Calculated properties

Q: What does HSE06 give for the (010) surface of Ca2Ga3Al (space group Cm) (4.5 Å film)?
A: The E_vac − EF is 3.78 eV.

Q: What does PBEsol give for S at the Cl position (SCl) (site 2 of 3) in RbCl₃ (space group P-1, triclinic) (substitution level 1/18) (remark: doubtful)?
A: The computed largest gap near EF is 0.811 eV.

Q: What does r²SCAN give for an isolated sheet of ordered AuBr₀.₅I₀.₅ (space group P4₂cm, tetragonal) (1 ML)?
A: The direction-averaged hole mass mh (harmonic mean) is 0.438 m_e.

Q: What does r²SCAN give for Ir substituting for Ru in hcp Ru (space group P63/mmc) (1 in 36)?
A: The D(E) averaged from about 0.4 eV below to about 0.4 eV above EF is 0.757 states/eV per atom.

Q: What does r²SCAN give for Hf₂NbAl (space group P4/mmm, tetragonal)?
A: The cell length a is 4.418 Å and the c-axis lattice parameter is 3.949 Å.

Task: estimate the r²SCAN result for Nb substituting for Ta in MgTaNi2 (space group P4/mmm) (1 in 8).
Answer: D(E) averaged from about 0.4 eV below to about 0.4 eV above EF 0.622 states/eV per atom

Q: What does HSE12s give for an isolated sheet of lead cyanamide (PbCN₂) (space group Pnma, orthorhombic) (layer count 2)?
A: The computed band gap is 2.77 eV.

Task: estimate the PBEsol result for ordered CdS₀.₄Se₀.₆ (space group Cm, monoclinic).
Answer: mean atomic volume 26.8 Å³ per atom

Q: What does DSH give for neutral antisite Zn on the Mg sublattice (ZnMg) (site 1 of 3) in Mg₅ZnO₆ (space group P4/mmm, tetragonal) (48-atom supercell)?
A: The computed largest gap near EF is 6.618 eV and the computed gap between the highest occupied and lowest unoccupied levels is 6.618 eV.

Q: What does PET-MAD-S 1.6 (machine-learned potential) give for Sc₄Zr₅ (space group I4/mmm, tetragonal)?
A: The mean atomic volume is 24.2 Å³ per atom.

Task: estimate the HSE06 result for zinc-blende beryllium sulfide (space group F-43m, cubic).
Answer: computed largest gap near EF 4.102 eV and computed gap between the highest occupied and lowest unoccupied levels 4.102 eV
Measurements on it find a band gap of 5.5 eV.

Task: estimate the PBEsol result for neutral antisite Pd on the Y sublattice (PdY) (4-fold site) in Y₃Pd₂ (space group P4/mbm, tetragonal) (30-atom supercell).
Answer: D(E) averaged from about 0.4 eV below to about 0.4 eV above EF 0.930 states/eV per atom